Computed values

crystal; symmetry; functional; result
Ag3VSe4; #215; r2SCAN+rVV10; "density of states effective mass for electrons 12 m_e; Nc at 300 K 1e+21 cm⁻³; energy offset of the second conduction band from the first 0.00 eV; valence-band hole effective mass 0.69 m_e; density of states effective mass of holes 1.8 m_e; effective density of states at the valence band edge at 300 K 6.3e+19 cm⁻³"
DyCrTeO6; #163; r2SCAN+U; "density of states effective mass for electrons 0.89 m_e; Nc at 300 K 2.1e+19 cm⁻³; CB1–CB2 separation within the CBM spin channel 0.00 eV; valence-band hole effective mass 4.5 m_e; density of states effective mass of holes 5.5 m_e; effective density of states at the valence band edge at 300 K 3.3e+20 cm⁻³"
Fr3Mg2H7; #139; DFT-r2SCAN; "density of states effective mass for electrons 1.2 m_e; Nc at 300 K 3.3e+19 cm⁻³; energy offset of the second conduction band from the first 1.00 eV; valence-band hole effective mass 1.2 m_e; density of states effective mass of holes 3.5 m_e; effective density of states at the valence band edge at 300 K 1.6e+20 cm⁻³"
K3InPu2O9; #164; DFT-r2SCAN; "density of states effective mass for electrons 8.7 m_e; Nc at 300 K 6.4e+20 cm⁻³; CB1–CB2 separation within the CBM spin channel 0.01 eV; energy separation to the opposite-spin conduction band minimum 0.08 eV; valence-band hole effective mass 12 m_e; density of states effective mass of holes 9.6 m_e"
Li2TlYBr6; #146; r2SCAN+rVV10; "density of states effective mass for electrons 15 m_e; Nc at 300 K 1.5e+21 cm⁻³; energy offset of the second conduction band from the first 0.00 eV; valence-band hole effective mass 3.3 m_e; density of states effective mass of holes 7.1 m_e; effective density of states at the valence band edge at 300 K 4.8e+20 cm⁻³"
TlFeW2O8; #164; r2SCAN+U; "density of states effective mass for electrons 6.7 m_e; Nc at 300 K 4.4e+20 cm⁻³; CB1–CB2 separation within the CBM spin channel 0.07 eV; valence-band hole effective mass 4.7 m_e; density of states effective mass of holes 11 m_e; effective density of states at the valence band edge at 300 K 8.9e+20 cm⁻³"
AgMn(PO4)2; #12; r2SCAN+U; "density of states effective mass for electrons 1.4 m_e; Nc at 300 K 4.3e+19 cm⁻³; CB1–CB2 separation within the CBM spin channel 1.21 eV; valence-band hole effective mass 1.5 m_e; density of states effective mass of holes 2.4 m_e; effective density of states at the valence band edge at 300 K 9.6e+19 cm⁻³"
LiNiAcF6; #149; r2SCAN+U; "density of states effective mass for electrons 18 m_e; Nc at 300 K 1.9e+21 cm⁻³; CB1–CB2 separation within the CBM spin channel 0.00 eV; energy separation to the opposite-spin conduction band minimum 0.47 eV; valence-band hole effective mass 20 m_e; density of states effective mass of holes 15 m_e"
SrCaZnAsP; #36; DFT-r2SCAN; "density of states effective mass for electrons 0.49 m_e; Nc at 300 K 8.7e+18 cm⁻³; energy offset of the second conduction band from the first 1.06 eV; valence-band hole effective mass 0.54 m_e; density of states effective mass of holes 0.67 m_e; effective density of states at the valence band edge at 300 K 1.4e+19 cm⁻³"
C12H12CrO6; R3c; r2SCAN+rVV10; "density of states effective mass for electrons 17 m_e; Nc at 300 K 1.7e+21 cm⁻³; energy offset of the second conduction band from the first 0.00 eV; density of states effective mass of holes 25 m_e; effective density of states at the valence band edge at 300 K 3.1e+21 cm⁻³; splitting of the top two valence bands 0.00 eV"
Na2SrThTe4; #10; r2SCAN+rVV10; "density of states effective mass for electrons 0.91 m_e; Nc at 300 K 2.2e+19 cm⁻³; energy offset of the second conduction band from the first 0.84 eV; valence-band hole effective mass 1.2 m_e; density of states effective mass of holes 3.5 m_e; effective density of states at the valence band edge at 300 K 1.6e+20 cm⁻³"
Ba4Ti11O26; #1; DFT-r2SCAN; "density of states effective mass for electrons 5.9 m_e; Nc at 300 K 3.6e+20 cm⁻³; energy offset of the second conduction band from the first 0.09 eV; valence-band hole effective mass 9.5 m_e; density of states effective mass of holes 9.3 m_e; effective density of states at the valence band edge at 300 K 7.2e+20 cm⁻³"
Sr7Ir4O19; #2; DFT-r2SCAN; "density of states effective mass for electrons 16 m_e; Nc at 300 K 1.5e+21 cm⁻³; CB1–CB2 separation within the CBM spin channel 0.00 eV; valence-band hole effective mass 24 m_e; density of states effective mass of holes 12 m_e; effective density of states at the valence band edge at 300 K 1.1e+21 cm⁻³"
KAc(SO4)2; #2; DFT-r2SCAN; "density of states effective mass for electrons 0.52 m_e; Nc at 300 K 9.3e+18 cm⁻³; energy offset of the second conduction band from the first 0.47 eV; valence-band hole effective mass 13 m_e; density of states effective mass of holes 13 m_e; effective density of states at the valence band edge at 300 K 1.1e+21 cm⁻³"
RbPaCl5; C2/c; r2SCAN+rVV10; "density of states effective mass for electrons 16 m_e; Nc at 300 K 1.6e+21 cm⁻³; CB1–CB2 separation within the CBM spin channel 0.11 eV; density of states effective mass of holes 28 m_e; effective density of states at the valence band edge at 300 K 3.8e+21 cm⁻³; splitting between the top valence band and the next same-spin band 2.79 eV"
C15H14N4O; #2; r2SCAN+rVV10; "density of states effective mass for electrons 11 m_e; Nc at 300 K 9e+20 cm⁻³; energy offset of the second conduction band from the first 0.05 eV; valence-band hole effective mass 28 m_e; density of states effective mass of holes 15 m_e; effective density of states at the valence band edge at 300 K 1.5e+21 cm⁻³"
NaCuMgF6; P312; DFT-r2SCAN; "density of states effective mass for electrons 28 m_e; Nc at 300 K 3.8e+21 cm⁻³; CB1–CB2 separation within the CBM spin channel 0.01 eV; valence-band hole effective mass 34 m_e; density of states effective mass of holes 29 m_e; effective density of states at the valence band edge at 300 K 3.9e+21 cm⁻³"
K2(ClF4)(HF2); #2; DFT-r2SCAN; "density of states effective mass for electrons 14 m_e; Nc at 300 K 1.3e+21 cm⁻³; energy offset of the second conduction band from the first 0.08 eV; valence-band hole effective mass 9.9 m_e; density of states effective mass of holes 8.2 m_e; effective density of states at the valence band edge at 300 K 5.8e+20 cm⁻³"
CoH4C6O3; #2; r2SCAN+rVV10; "density of states effective mass for electrons 7.8 m_e; Nc at 300 K 5.5e+20 cm⁻³; energy offset of the second conduction band from the first 0.13 eV; valence-band hole effective mass 19 m_e; density of states effective mass of holes 18 m_e; effective density of states at the valence band edge at 300 K 1.9e+21 cm⁻³"
ZnV3(P2O7)2; P21/c; r2SCAN+U; "density of states effective mass for electrons 0.70 m_e; Nc at 300 K 1.5e+19 cm⁻³; CB1–CB2 separation within the CBM spin channel 0.33 eV; density of states effective mass of holes 15 m_e; effective density of states at the valence band edge at 300 K 1.4e+21 cm⁻³; splitting between the top valence band and the next same-spin band 0.00 eV"
Cu6MnTaS8; #115; DFT-r2SCAN; "density of states effective mass for electrons 12 m_e; Nc at 300 K 1e+21 cm⁻³; CB1–CB2 separation within the CBM spin channel 0.00 eV; valence-band hole effective mass 1.6 m_e; density of states effective mass of holes 4.1 m_e; effective density of states at the valence band edge at 300 K 2.1e+20 cm⁻³"
Rb3Ca2H4F3; #71; DFT-r2SCAN; "density of states effective mass for electrons 1.8 m_e; Nc at 300 K 6e+19 cm⁻³; energy offset of the second conduction band from the first 0.10 eV; valence-band hole effective mass 4.3 m_e; density of states effective mass of holes 8.0 m_e; effective density of states at the valence band edge at 300 K 5.7e+20 cm⁻³"
Na3PSe3S; #161; DFT-r2SCAN; "density of states effective mass for electrons 0.60 m_e; Nc at 300 K 1.2e+19 cm⁻³; energy offset of the second conduction band from the first 0.95 eV; valence-band hole effective mass 0.90 m_e; density of states effective mass of holes 0.98 m_e; effective density of states at the valence band edge at 300 K 2.4e+19 cm⁻³"
Ba2LaNpS6; #14; r2SCAN+rVV10; "density of states effective mass for electrons 15 m_e; Nc at 300 K 1.5e+21 cm⁻³; CB1–CB2 separation within the CBM spin channel 0.00 eV; valence-band hole effective mass 2.7 m_e; density of states effective mass of holes 3.1 m_e; effective density of states at the valence band edge at 300 K 1.4e+20 cm⁻³"
Na3Ba2SrAs2P; #38; r2SCAN+rVV10; "density of states effective mass for electrons 0.44 m_e; Nc at 300 K 7.4e+18 cm⁻³; energy offset of the second conduction band from the first 0.21 eV; valence-band hole effective mass 0.42 m_e; density of states effective mass of holes 0.60 m_e; effective density of states at the valence band edge at 300 K 1.2e+19 cm⁻³"
krieselite (Al2GeO4F2); -; DFT-r2SCAN; "density of states effective mass for electrons 0.46 m_e; Nc at 300 K 7.7e+18 cm⁻³; energy offset of the second conduction band from the first 1.44 eV; valence-band hole effective mass 2.5 m_e; density of states effective mass of holes 2.9 m_e; effective density of states at the valence band edge at 300 K 1.2e+20 cm⁻³"
CaTmCuSe3; #63; DFT-r2SCAN; "density of states effective mass for electrons 0.84 m_e; Nc at 300 K 1.9e+19 cm⁻³; energy offset of the second conduction band from the first 0.35 eV; valence-band hole effective mass 0.91 m_e; density of states effective mass of holes 1.2 m_e; effective density of states at the valence band edge at 300 K 3.5e+19 cm⁻³"
ZnPdO3; #148; DFT-r2SCAN; "density of states effective mass for electrons 5.2 m_e; Nc at 300 K 3e+20 cm⁻³; energy offset of the second conduction band from the first 0.41 eV; valence-band hole effective mass 2.0 m_e; density of states effective mass of holes 6.1 m_e; effective density of states at the valence band edge at 300 K 3.7e+20 cm⁻³"
1:2 ordered perovskite Ca3MgNb2O9; -; DFT-r2SCAN; "density of states effective mass for electrons 1.4 m_e; Nc at 300 K 4.2e+19 cm⁻³; energy offset of the second conduction band from the first 0.03 eV; valence-band hole effective mass 18 m_e; density of states effective mass of holes 20 m_e; effective density of states at the valence band edge at 300 K 2.3e+21 cm⁻³"
HfP2S6; #43; r2SCAN+rVV10; "density of states effective mass for electrons 2.6 m_e; Nc at 300 K 1e+20 cm⁻³; energy offset of the second conduction band from the first 0.06 eV; valence-band hole effective mass 2.2 m_e; density of states effective mass of holes 5.0 m_e; effective density of states at the valence band edge at 300 K 2.8e+20 cm⁻³"
CsCaAs; P4/nmm; r2SCAN+rVV10; "density of states effective mass for electrons 0.59 m_e; Nc at 300 K 1.2e+19 cm⁻³; energy offset of the second conduction band from the first 0.13 eV; valence-band hole effective mass 2.0 m_e; density of states effective mass of holes 6.8 m_e; effective density of states at the valence band edge at 300 K 4.5e+20 cm⁻³"
CoFeSbO6; #163; r2SCAN+U; "density of states effective mass for electrons 0.75 m_e; Nc at 300 K 1.6e+19 cm⁻³; CB1–CB2 separation within the CBM spin channel 0.06 eV; energy separation to the opposite-spin conduction band minimum 0.70 eV; valence-band hole effective mass 2.4 m_e; density of states effective mass of holes 3.5 m_e"